Simulation summary

* AgAlTe$_2$ [No. 115]: r2SCAN with spin-orbit coupling valley splitting of the valence edge in r2SCAN 0.000 meV
* Tl$_3$AsO$_4$ [No. 173]: r2SCAN with spin-orbit coupling valley splitting of the valence edge in r2SCAN 0.000 meV
* PbIn$_2$Te$_4$ [No. 82]: r2SCAN with spin-orbit coupling valley splitting of the valence edge in r2SCAN 64 meV
* half-Heusler YNiBi [F-43m]: r2SCAN with spin-orbit coupling valley splitting of the valence edge in r2SCAN 0.000 meV
* ZnSb$_2$ [No. 96]: r2SCAN with spin-orbit coupling valley splitting of the valence edge in r2SCAN 0.000 meV
* Hg$_2$SnSe$_4$ [No. 82]: r2SCAN with spin-orbit coupling valley splitting of the valence edge in r2SCAN 0.000 meV
* SrZn$_2$As$_2$ [No. 164]: r2SCAN with spin-orbit coupling valley splitting of the valence edge in r2SCAN 0.000 meV
* Ag$_4$SeS [No. 38]: r2SCAN with spin-orbit coupling valley splitting of the valence edge in r2SCAN 0.000 meV
* Bi$_2$Cu$_2$HgS$_5$ [No. 160]: r2SCAN with spin-orbit coupling valley splitting of the valence edge in r2SCAN 0.000 meV
* inverse perovskite Rb$_3$AuO: r2SCAN with spin-orbit coupling valley splitting of the valence edge in r2SCAN 0.000 meV
* half-Heusler ScPdBi: r2SCAN with spin-orbit coupling valley splitting of the valence edge in r2SCAN 0.000 meV
* Lu(NH3)I3 [Pm]: r2SCAN with spin-orbit coupling valley splitting of the valence edge in r2SCAN 0.000 meV
* Rb$_4$HfS$_4$ [No. 121]: r2SCAN with spin-orbit coupling valley splitting of the valence edge in r2SCAN 0.000 meV
* Cs$_2$ZnSiTe$_4$ [No. 5]: r2SCAN with spin-orbit coupling valley splitting of the valence edge in r2SCAN 0.000 meV
* Cd$_3$PoSe$_2$ [No. 44]: r2SCAN with spin-orbit coupling valley splitting of the valence edge in r2SCAN 0.000 meV
* HgZnGeSe$_4$ [No. 82]: r2SCAN with spin-orbit coupling valley splitting of the valence edge in r2SCAN 0.000 meV
* Bi$_2$InSe$_4$I [No. 160]: r2SCAN with spin-orbit coupling valley splitting of the valence edge in r2SCAN 110 meV
* LiInSnTe$_4$ [No. 82]: r2SCAN with spin-orbit coupling valley splitting of the valence edge in r2SCAN 0.000 meV
* SnWO$_4$ [No. 9]: r2SCAN with spin-orbit coupling valley splitting of the valence edge in r2SCAN 0.000 meV